Calculated properties

Formula	Symmetry	Functional	Result
monoclinic RhCoCsCl6	C2, No. 5	r2SCAN+U+rVV10	electric field gradient V_zz at Cs -9.82 ×10²¹ V/m²; asymmetry parameter of the electric field gradient at Cs 0.01; size of the Cs NMR quadrupolar coupling C_Q 0.814 MHz; max. NQR freq. (Cs) 0.175 MHz; electric field gradient V_zz at Co 8.44 ×10²¹ V/m²; asymmetry parameter of the electric field gradient at Co 0.02
orthorhombic CuCo3Hf4	Pmm2, No. 25	DFT (r2SCAN)	magnetic moment per atom 0.00 μ_B/atom